Computed values

GGA-PBEsol gives the band of the Si-O stretch of OH bonded to Si (mixed with the motion of the slab's own bonds; 3 modes per cell) at the reacting site after the step O-HfCl3* + O → O-HfOCl2* + Cl (earlier: HfCl4 binds at O-H and loses Cl as HCl) on α-cristobalite SiO₂(101) with a single-silanol density of 4.9 nm⁻² (1.6 nm² cell) (remark: not checked against measurements; the product may have lower forms) an integrated IR absorption intensity per cell, polarised along the surface normal of 13 km/mol.
HSE predicts that N on Ga's site in wurtzite GaN (P63mc) (charge -2, spin 1, about C1 symmetry, nucleus: Ga with 4 N at 1.91 to 1.94 Å, 2.72 Å from the atom with the most spin) (remark: the state is in doubt; the ground state is unsure; the isotropic part lacks core polarization) has a ⁶⁹Ga principal hyperfine coupling constant (smallest in magnitude) of 124 MHz, a gallium-69 hyperfine parameter along the principal axis of second-strongest coupling of 127 MHz and a largest-magnitude principal value of the ⁶⁹Ga hyperfine tensor of 158 MHz.